Calculated properties

Calculations on C16 Zr2Ni (I4/mcm) with DFT-PBE yield a density of states within about 0.4 eV of the Fermi level of 1.174 states/eV per atom.

Calculations on a N_i[0] center in ordered Hf0.5Ti0.5C (R-3m) (28-atom simulation cell) with DFT-PBEsol yield a density of states within about 0.4 eV of the Fermi level of 0.211 states/eV per atom.

With DFT-r2SCAN, we obtain for a Nb_Al center in B2 AlRu (dopant: Nb, 12.5%) (remark: doubtful) a density of states within about 0.4 eV of the Fermi level of 0.578 states/eV per atom.

Calculations on Th1 Y3 (Pm-3m) with DFT-r2SCAN yield a density of states within about 0.4 eV of the Fermi level of 1.433 states/eV per atom, a shear modulus (Hill average) of 22.23 GPa, a Young's modulus (Hill average) of 56.45 GPa, an energy of mixing from Th and Y in the Fm-3m structure of 10.88 meV/atom and a longitudinal speed of sound in a polycrystal of 3.335 km/s.

Calculations on an In_Si center (next to 6 Ni and 3 Pd) in Ge1 Ni3 Pd3 Si2 (P-6) (dopant: In, 25%) with WC yield a density of states within about 0.4 eV of the Fermi level of 0.370 states/eV per atom.

With DFT-PBE, we obtain for a V_Nb[0] center (6-fold site) in C1 N5 Nb2 Ta4 (Pm) (24-atom simulation cell) a density of states within about 0.4 eV of the Fermi level of 0.280 states/eV per atom.

With DFT-PBEsol, we obtain for Hf2TiN3 (P-3m1) a density of states within about 0.4 eV of the Fermi level of 0.331 states/eV per atom.

With SCAN, we obtain for N substituting for O (next to 1 Ru and 2 Ti) in TiRuO4 (P-421m) (6.25% N) a density of states within about 0.4 eV of the Fermi level of 0.481 states/eV per atom.

With DFT-PBE, we obtain for Ge substituting for As (site 1 of 2) in In3NAs2 (P3m1) (12.5% Ge) a density of states within about 0.4 eV of the Fermi level of 0.168 states/eV per atom.

With WC, we obtain for a Br_Te center (next to 3 V) in S2 Te2 V1 W1 (P3m1) (1 of 8 replaced) (remark: doubtful) a density of states within about 0.4 eV of the Fermi level of 0.346 states/eV per atom and a spin polarisation near the Fermi level of -23.67 %.

Calculations on C15 SrPt2 with rev-vdW-DF2 yield a density of states within about 0.4 eV of the Fermi level of 0.580 states/eV per atom.

Calculations on L12 LaSn3 with DFT-r2SCAN yield a density of states within about 0.4 eV of the Fermi level of 0.534 states/eV per atom.